Within PBEsol, NiCeAs (P6$_3$/mmc) is found to have a density of states within about 0.2 eV of the Fermi level of 2.111 states/eV per atom, a spin polarisation near the Fermi level of 54.73 %, a shear modulus (Hill average) of 53.83 GPa, a Young's modulus (Hill average) of 139.8 GPa, an elastic constant C11 of 205.6 GPa and an elastic constant C12 of 112.7 GPa.
Within PBEsol, CrZrN (P4/nmm) is found to have a density of states within about 0.2 eV of the Fermi level of 0.576 states/eV per atom, a shear modulus (Hill average) of 115.7 GPa, a Young's modulus (Hill average) of 301.9 GPa, an elastic constant C11 of 462.0 GPa, an elastic constant C12 of 190.1 GPa and an elastic constant C13 of 142.1 GPa.
Within HSE06, MoCu2Al (P63/mmc) is found to have a density of states within about 0.2 eV of the Fermi level of 0.316 states/eV per atom, a spin polarisation near the Fermi level of 13.18 % and a largest spin moment on one atom of 1.436 μB.
Within r2SCAN-L, Ga3AlN3As (P3m1) is found to have a density of states within about 0.2 eV of the Fermi level of 0.122 states/eV per atom.
Within WC, Cd$_4$SeTe$_3$ (Cmmm) (fixed Ca$_4$SeTe$_3$ cell) is found to have a density of states within about 0.2 eV of the Fermi level of 0.543 states/eV per atom.
Al$_7$Cu (Pmmm) was studied in HSE06 (remark: doubtful), where its density of states within about 0.2 eV of the Fermi level equals 0.289 states/eV per atom.
ZnNi2Ga (Fm-3m) was studied in N12, where its density of states within about 0.2 eV of the Fermi level equals 0.504 states/eV per atom and its mean Fermi velocity equals 6.353 10⁵ m/s.
Within TM, Pd$_3$Si$_2$ (R-3m) ((0001) plane strained biaxially by +2.4%) is found to have a density of states within about 0.2 eV of the Fermi level of 0.488 states/eV per atom and a mean in-plane stress, positive in tension of 5.794 GPa.
GaRh$_2$Mg (Fm-3m) was studied in r2SCAN, where its density of states within about 0.2 eV of the Fermi level equals 0.275 states/eV per atom, its mean Fermi velocity equals 8.238 10⁵ m/s, its Drude plasma energy (mean over directions) equals 6.027 eV and its resistivity times mean free path, ρλ (mean over directions) equals 11.61 10⁻¹⁶ Ω m².
Al$_2$LaB$_2$ (P-3m1) was studied in HSE06, where its density of states within about 0.2 eV of the Fermi level equals 0.407 states/eV per atom.
Within r2SCAN, Ga$_2$IrSc (Cmcm) (uniaxial strain ε = +3% along [010]) is found to have a density of states within about 0.2 eV of the Fermi level of 0.572 states/eV per atom, an energy relative to the unstrained cell of 6.272 meV/atom and a uniaxial stress, positive in tension of 3.899 GPa.
Within SCAN, InRhPtSc (F-43m) is found to have a density of states within about 0.2 eV of the Fermi level of 0.688 states/eV per atom and a mean Fermi velocity of 4.802 10⁵ m/s.
MoNbW$_8$ (P-1) was studied in HSE06 (remark: doubtful), where its density of states within about 0.2 eV of the Fermi level equals 0.334 states/eV per atom.
Within PBEsol, NiIrScY (F-43m) is found to have a density of states within about 0.2 eV of the Fermi level of 0.537 states/eV per atom, a mean Fermi velocity of 5.797 10⁵ m/s, a shear modulus (Hill average) of 42.08 GPa, a Young's modulus (Hill average) of 114.0 GPa, an elastic constant C11 of 177.1 GPa and an elastic constant C12 of 108.0 GPa.
Ta$_4$SbC$_2$As (P-6m2) was studied in LDA, where its density of states within about 0.2 eV of the Fermi level equals 0.382 states/eV per atom.
PdV$_8$ (I4/mmm) (pressure: 3 GPa) was studied in r2SCAN, where its density of states within about 0.2 eV of the Fermi level equals 0.988 states/eV per atom.
Within HISS, Rh$_2$TaB$_4$ (Immm) (uniaxial strain ε = +1.5% along [001]) is found to have a density of states within about 0.2 eV of the Fermi level of 0.166 states/eV per atom, an energy relative to the unstrained cell of 3.305 meV/atom and a uniaxial stress, positive in tension of 7.585 GPa.
GaZn$_2$AuSr (Imm2) was studied in LDA, where its density of states within about 0.2 eV of the Fermi level equals 0.465 states/eV per atom.
In3Ga2AsBi4 (Imm2) was studied in HSE06, where its density of states within about 0.2 eV of the Fermi level equals 0.036 states/eV per atom.
Within HSE06, SnScMg$_2$ (P4/mmm) (pressure: 4 GPa) is found to have a density of states within about 0.2 eV of the Fermi level of 0.282 states/eV per atom and a mean Fermi velocity of 8.165 10⁵ m/s.
InSn (Pm-3m) was studied in HSE06, where its density of states within about 0.2 eV of the Fermi level equals 0.412 states/eV per atom and its mean Fermi velocity equals 16.14 10⁵ m/s.
Pd$_2$Pt$_2$Co (I4mm) was studied in mBEEF, where its density of states within about 0.2 eV of the Fermi level equals 1.153 states/eV per atom, its spin polarisation near the Fermi level equals -34.22 % and its largest spin moment on one atom equals 2.208 μB.
Within vdW-DF3-opt1, La2CoSn (R3m) (+1.6% biaxial strain in the (11-20) plane) is found to have a density of states within about 0.2 eV of the Fermi level of 0.941 states/eV per atom, a mean Fermi velocity of 2.342 10⁵ m/s, an energy relative to the unstrained cell of 2.037 meV/atom and a mean in-plane stress, positive in tension of 0.811 GPa.
lonsdaleite-type Sn ((0001) plane strained biaxially by -1.5%) was studied in PBEsol, where its density of states within about 0.2 eV of the Fermi level equals 0.065 states/eV per atom, its energy relative to the unstrained cell equals 5.568 meV/atom and its mean in-plane stress, positive in tension equals -1.494 GPa.
Within LDA, LiMn3S4F2 (P-3m1) (+2% uniaxial strain along [11-20]) is found to have a density of states within about 0.2 eV of the Fermi level of 0.388 states/eV per atom, a spin polarisation near the Fermi level of 64.71 % and a largest spin moment on one atom of 4.210 μB.
Within HISS, Ti2Bi (I4/mmm) (+3% biaxial strain in the (100) plane) (remark: doubtful: the cells may be in different spin or electronic states, so their differences needn't come from the stated change) is found to have a density of states within about 0.2 eV of the Fermi level of 0.485 states/eV per atom and an energy relative to the unstrained cell of 12.21 meV/atom.
Within r2SCAN, Co$_2$CaSi$_2$ (I4/mmm) (uniaxial strain ε = +1% along [110]) is found to have a density of states within about 0.2 eV of the Fermi level of 0.365 states/eV per atom, an energy relative to the unstrained cell of 1.148 meV/atom and a uniaxial stress, positive in tension of 2.450 GPa.
Within LDA, NbHf$_3$C$_2$N$_2$ (P-6m2) is found to have a density of states within about 0.2 eV of the Fermi level of 0.244 states/eV per atom.
Ge$_5$Si$_2$C (P3m1) (uniaxial strain ε = +1.5% along [11-20]) was studied in GFN1-xTB (tight binding), where its density of states within about 0.2 eV of the Fermi level equals 0.184 states/eV per atom, its energy relative to the unstrained cell equals 0.650 meV/atom and its uniaxial stress, positive in tension equals 0.718 GPa.
Rh$_2$ZrHf$_3$ (P4/mmm) (fixed Hf$_3$TaRh$_2$ cell) was studied in LDA, where its density of states within about 0.2 eV of the Fermi level equals 0.763 states/eV per atom.
Within WC, fluorite-type Sn$_2$Pt (Fm-3m) (+2.4% (110) biaxial strain, out-of-plane dimension fixed) is found to have a density of states within about 0.2 eV of the Fermi level of 0.385 states/eV per atom and a mean Fermi velocity of 8.623 10⁵ m/s.
Ta2TiN3 (Amm2) was studied in HISS+SOC, where its density of states within about 0.2 eV of the Fermi level equals 0.315 states/eV per atom.